r2SCAN (VASP) gives Al_Sc at the (111) CTB in Al$_3$Sc (scandium trialuminide) in No. 221 (a mirror twin) a relaxation volume Ω$_{rel}$ in the bulk-like region distant from the fault of -0.4 Å^3.

DD-r2SCAN predicts that a complex of Cl in an interstitial position and As on a lattice site in diamond cubic elemental silicon in No. 227 (in its lowest form at each charge) has a relaxation volume in charge state 0 of 21.5 Å^3, a lower bound over defect orientations of the formation energy change per unit tensile biaxial strain in the (001) plane, defect charge 0 of -183 meV/%, a max. slope of formation energy vs. (001) biaxial tensile strain across orientational variants of the defect, charge 0 of -161 meV/%, a dE_f/dε for uniaxial stress ∥ [110] (ε > 0 in tension, q = 0, min. over orientations) of -189 meV/% and a dE_f/dε for uniaxial stress ∥ [110] (ε > 0 in tension, q = 0, max. over orientations) of 18 meV/%.

r2SCAN predicts that Si on Al's site in rhombohedral LaAlO3 in R-3c (in its lowest form at each charge) (remark: rough, as the host's stress is far from linear; not checked against measurements) has a ΔV$_{rel}$ (q = +1, E$_F$ = E$_V$) of -4.4 Å^3, an Ω$_{rel}$ for q = +1 with E$_F$ at the conduction-band minimum of -5.4 Å^3, a change in formation energy per unit tensile biaxial strain in the (001) plane for charge state +1 with the Fermi level at the valence band maximum of 95 meV/% and a strain derivative of the defect formation energy under uniaxial tension along [100], charge state +1, Fermi level at the VBM of 21 meV/%.

r2SCAN predicts that a complex of the Si vacancy and N incorporated on the Si sublattice in 3C-carborundum (in the lowest form on its migration path) (remark: a rival form or path lies close; not checked against measurements) has a ΔV$_{rel}$ (q = -1, E$_F$ = E$_V$) of -10.0 Å^3 and an Ω$_{rel}$ for q = -1 with E$_F$ at the conduction-band minimum of -9.5 Å^3.

HSE06 predicts that a complex of H in an interstitial position and Ge incorporated on the Si sublattice in beta-trisilicon tetranitride (in its lowest form at each charge) (remark: not checked against measurements) has a ΔV$_{rel}$ (q = -1, E$_F$ = E$_V$) of 5.9 Å^3, an Ω$_{rel}$ for q = -1 with E$_F$ at the conduction-band minimum of 3.6 Å^3, a change in formation energy per unit tensile biaxial strain in the (001) plane for charge state -1 with the Fermi level at the valence band maximum of -237 meV/%, a strain sensitivity of the defect formation energy under [100] uniaxial tensile stress, signed minimum over orientations (q = -1, Fermi level at VBM) of -155 meV/% and a maximum strain derivative of the defect formation energy over orientations, uniaxial tension along [100], charge state -1, Fermi level at the VBM of 8 meV/%.

HSE06 predicts that Cu incorporated on the Sn sublattice in rutile tin(IV) oxide in No. 136 (in its lowest form at each charge) (remark: not checked against measurements) has a ΔV$_{rel}$ (q = -1, E$_F$ = E$_V$) of -4.4 Å^3 and an Ω$_{rel}$ for q = -1 with E$_F$ at the conduction-band minimum of -13.2 Å^3.

DD-r2SCAN gives a complex of the Al vacancy and Hf incorporated on the Al sublattice in wurtzite aluminium nitride in No. 186 (in its lowest form at each charge) (remark: not checked against measurements) a ΔV$_{rel}$ (q = -1, E$_F$ = E$_V$) of 9.6 Å^3, an Ω$_{rel}$ for q = -1 with E$_F$ at the conduction-band minimum of 2.6 Å^3, a change in formation energy per unit tensile biaxial strain in the (001) plane for charge state -1 with the Fermi level at the valence band maximum of -502 meV/%, a strain sensitivity of the defect formation energy under [100] uniaxial tensile stress, signed minimum over orientations (q = -1, Fermi level at VBM) of -185 meV/% and a maximum strain derivative of the defect formation energy over orientations, uniaxial tension along [100], charge state -1, Fermi level at the VBM of -168 meV/%.

r2SCAN predicts that one O atom captured by the Si monovacancy in RuSi (ruthenium monosilicide) in No. 221 (O next to 1 Si) (remark: rough, from a coarse k-mesh) has an Ω$_{rel}$ of 4.6 Å^3.

r2SCAN predicts that Re on Si's site in MoSi2 in I4/mmm has a relaxation volume in a 225-site supercell of 6.7 Å^3, a d$_{min}$(defect–Mo) of 2.53 angstrom, a displacement of the Re defect atom from its site center of 0.08 angstrom, a Bader net charge of the rhenium atom forming the defect of -0.20 e and a Re defect site moment along the supercell's total magnetic moment of 0.89 μ_B.

r2SCAN gives a complex of F in an interstitial position and F in an interstitial position in InGaZnO$_4$ (indium gallium zinc oxide) in No. 10 (with its cations ordered, in its lowest form at each charge) (remark: not checked against measurements) a relaxation volume in charge state 0 of 17.7 Å^3, a biaxial strain coefficient of the formation energy, (001) plane, tensile strain positive, charge state q = 0 of -303 meV/% and a strain derivative of the defect formation energy under uniaxial tension along [100], charge state 0 of -44 meV/%.

DD-r2SCAN predicts that Ag incorporated on the Si sublattice in α-quartz silicon(IV) oxide in No. 154 (in its lowest form at each charge) (remark: not checked against measurements) has a ΔV$_{rel}$ (q = -2, E$_F$ = E$_V$) of 22.7 Å^3 and an Ω$_{rel}$ for q = -2 with E$_F$ at the conduction-band minimum of -18.6 Å^3.

r2SCAN gives Si incorporated on the Ni sublattice in Ni$_2$Al$_3$ in No. 164 a relaxation volume in a 180-site supercell of 5.8 Å^3, a d$_{min}$(defect–Al) of 2.49 angstrom, a displacement of the Si defect atom from its site center of 0.07 angstrom and a Bader net charge of the silicon atom forming the defect of -1.95 e.

DD-r2SCAN predicts that W incorporated on the In sublattice in cubic diindium trioxide (in its lowest form at each charge) (remark: not checked against measurements) has a ΔV$_{rel}$ (q = +3, E$_F$ = E$_V$) of 0.8 Å^3, an Ω$_{rel}$ for q = +3 with E$_F$ at the conduction-band minimum of 17.9 Å^3, a lower bound over defect orientations of the formation energy change per unit tensile biaxial strain in the (001) plane, charge +3, Fermi level at VBM of -22 meV/%, a biaxial strain coefficient of the defect formation energy ((001) plane, tensile positive), highest value over all orientations, charge state +3, Fermi energy at the valence-band edge of -3 meV/%, a strain sensitivity of the defect formation energy under [110] uniaxial tensile stress, signed minimum over orientations (q = +3, Fermi level at VBM) of -8 meV/% and a maximum strain derivative of the defect formation energy over orientations, uniaxial tension along [110], charge state +3, Fermi level at the VBM of -1 meV/%.

r2SCAN gives interstitial Co in HfZrO4 in Pc (an ordered alloy, in the lowest form on its migration path) (remark: a rival form or path lies close; not checked against measurements) a relaxation volume in charge state 0 of 8.8 Å^3.

r2SCAN gives Sn in an interstitial position in monoclinic hafnium(IV) oxide in No. 14 (in the lowest form on its migration path) (remark: a rival form or path lies close; not checked against measurements) a ΔV$_{rel}$ (q = +4, E$_F$ = E$_V$) of 14.3 Å^3 and an Ω$_{rel}$ for q = +4 with E$_F$ at the conduction-band minimum of 17.7 Å^3.

r2SCAN gives As on N's site next to As on N's site in wurtzite GaN in P63mc (in its lowest form at each charge) (remark: not checked against measurements) a ΔV$_{rel}$ (q = +1, E$_F$ = E$_V$) of 33.6 Å^3, an Ω$_{rel}$ for q = +1 with E$_F$ at the conduction-band minimum of 39.4 Å^3, a change in formation energy per unit tensile biaxial strain in the (001) plane for charge state +1 with the Fermi level at the valence band maximum of -572 meV/%, a strain sensitivity of the defect formation energy under [100] uniaxial tensile stress, signed minimum over orientations (q = +1, Fermi level at VBM) of -234 meV/% and a maximum strain derivative of the defect formation energy over orientations, uniaxial tension along [100], charge state +1, Fermi level at the VBM of -111 meV/%.

HSE06 predicts that Sn incorporated on the Ti sublattice in anatase titanium(IV) oxide in No. 141 (in its lowest form at each charge) (remark: not checked against measurements) has a relaxation volume in charge state 0 of 7.4 Å^3, a biaxial strain coefficient of the formation energy, (001) plane, tensile strain positive, charge state q = 0 of -57 meV/% and a strain derivative of the defect formation energy under uniaxial tension along [100], charge state 0 of -23 meV/%.

DD-r2SCAN predicts that a complex of the N vacancy and an O antisite on the N site in Si$_2$N$_2$O (disilicon dinitride oxide) in No. 36 (in its lowest form at each charge) (remark: not checked against measurements) has a relaxation volume in charge state 0 of -2.4 Å^3, a biaxial strain coefficient of the formation energy, (001) plane, tensile strain positive, charge state q = 0 of -125 meV/% and a strain derivative of the defect formation energy under uniaxial tension along [100], charge state 0 of -17 meV/%.

r2SCAN gives Al on Zr's site in Zr3Al in Pm-3m a relaxation volume in a 216-site supercell of -6.4 Å^3, a d$_{min}$(defect–Zr) of 3.03 angstrom and a Bader net charge of the aluminum atom forming the defect of -0.66 e.

r2SCAN predicts that Bi incorporated on the Ga sublattice in beta-gallium sesquioxide (in its lowest form at each charge) (remark: not checked against measurements) has a ΔV$_{rel}$ (q = +2, E$_F$ = E$_V$) of 10.7 Å^3, an Ω$_{rel}$ for q = +2 with E$_F$ at the conduction-band minimum of 25.2 Å^3, a change in formation energy per unit tensile biaxial strain in the (001) plane for charge state +2 with the Fermi level at the valence band maximum of -159 meV/% and a strain derivative of the defect formation energy under uniaxial tension along [100], charge state +2, Fermi level at the VBM of -11 meV/%.

r2SCAN gives B incorporated on the Si sublattice in TiSi$_2$ (titanium disilicide) in No. 63 (the 4c Si site whose nearest neighbor is Si at 2.51 Å) a relaxation volume in a 216-site supercell of -7.9 Å^3, a d$_{min}$(defect–Si) of 2.35 angstrom and a Bader net charge of the boron atom forming the defect of -0.85 e.

r2SCAN predicts that a vacancy of Cu in Cu in Fm-3m (in the lowest form on its migration path) (remark: the same calculation in PBEsol missed its lab check) has an Ω$_{rel}$ of -3.9 Å^3.

r2SCAN gives off-center C on the Au site in AuAl in No. 11 (the 2e Au site whose nearest neighbor is Al at 2.61 Å, cell with β = 92°) (remark: a host atom left its site as it relaxed; may depend on the cell's size) a relaxation volume in a 240-site supercell of -3.2 Å^3, a d$_{min}$(defect–Al) of 1.96 angstrom, a displacement of the C defect atom from its site center of 1.28 angstrom and a Bader net charge of the carbon atom forming the defect of -2.71 e.

DD-r2SCAN gives C in an interstitial position in monoclinic zirconium(IV) oxide (in its lowest form at each charge) (remark: not checked against measurements) a ΔV$_{rel}$ (q = +2, E$_F$ = E$_V$) of 4.2 Å^3, an Ω$_{rel}$ for q = +2 with E$_F$ at the conduction-band minimum of 4.8 Å^3, a change in formation energy per unit tensile biaxial strain in the (001) plane for charge state +2 with the Fermi level at the valence band maximum of -110 meV/% and a strain derivative of the defect formation energy under uniaxial tension along [100], charge state +2, Fermi level at the VBM of 16 meV/%.

DD-r2SCAN predicts that C incorporated on the N sublattice in BN (boron nitride) in No. 216 (in its lowest form at each charge) (remark: not checked against measurements) has a ΔV$_{rel}$ (q = +1, E$_F$ = E$_V$) of 3.4 Å^3, an Ω$_{rel}$ for q = +1 with E$_F$ at the conduction-band minimum of 4.0 Å^3, a change in formation energy per unit tensile biaxial strain in the (001) plane for charge state +1 with the Fermi level at the valence band maximum of -136 meV/% and a strain derivative of the defect formation energy under uniaxial tension along [110], charge state +1, Fermi level at the VBM of -69 meV/%.

r2SCAN predicts that the La vacancy in LaSi$_2$ (lanthanum disilicide) in No. 141 has a relaxation volume in a 96-site supercell of -7.0 Å^3.

r2SCAN gives off-center Cl on the Y site in Al$_3$Y in No. 194 (remark: another form has nearly the same energy) a relaxation volume in a 288-site supercell of 0.8 Å^3, a d$_{min}$(defect–Al) of 2.46 angstrom, a displacement of the Cl defect atom from its site center of 0.94 angstrom and a Bader net charge of the chlorine atom forming the defect of -1.16 e.

HSE06 predicts that F incorporated on the O sublattice in bixbyite scandium sesquioxide (in its lowest form at each charge) (remark: not checked against measurements) has a ΔV$_{rel}$ (q = -1, E$_F$ = E$_V$) of 7.3 Å^3, an Ω$_{rel}$ for q = -1 with E$_F$ at the conduction-band minimum of 6.0 Å^3, a lower bound over defect orientations of the formation energy change per unit tensile biaxial strain in the (001) plane, charge -1, Fermi level at VBM of -104 meV/%, a biaxial strain coefficient of the defect formation energy ((001) plane, tensile positive), highest value over all orientations, charge state -1, Fermi energy at the valence-band edge of -86 meV/%, a strain sensitivity of the defect formation energy under [110] uniaxial tensile stress, signed minimum over orientations (q = -1, Fermi level at VBM) of -57 meV/% and a maximum strain derivative of the defect formation energy over orientations, uniaxial tension along [110], charge state -1, Fermi level at the VBM of -12 meV/%.

r2SCAN gives interstitial O diffusion in TiAl$_3$ (titanium trialuminide) in No. 139 (at the highest saddle for diffusion in three dimensions, O next to 2 Al) (remark: rough, from a coarse k-mesh) an Ω$_{rel}$ of 8.1 Å^3.

r2SCAN predicts that Mn incorporated on the Ni sublattice in MnP-type nickel monosilicide in No. 62 (remark: not checked against measurements) has an Ω$_{rel}$ of 1.8 Å^3, an on-site magnetic moment of the solute of 1.5 μ_B, a difference in total spin moment between the defective and perfect supercells, M(defect) − M(perfect) of 1.3 μ_B, a dE_f/dε for biaxial strain in the (001) plane, tension positive of 28 meV/% and a formation energy change per unit tensile strain under [100] uniaxial stress of -17 meV/%.

r2SCAN predicts that vanadium incorporated on the Co sublattice in CoSi (cobalt monosilicide) in No. 198 (remark: it's magnetic in only some functionals) has a relaxation volume in a 216-site supercell of 7.6 Å^3, a d$_{min}$(defect–Si) of 2.35 angstrom, a Bader net charge of the vanadium atom forming the defect of 0.89 e and a V defect site moment along the supercell's total magnetic moment of 1.52 μ_B.

DD-r2SCAN predicts that Mo incorporated on the Ge sublattice in rutile germanium(IV) oxide in No. 136 (in its lowest form at each charge) (remark: not checked against measurements) has a relaxation volume in charge state 0 of 6.7 Å^3.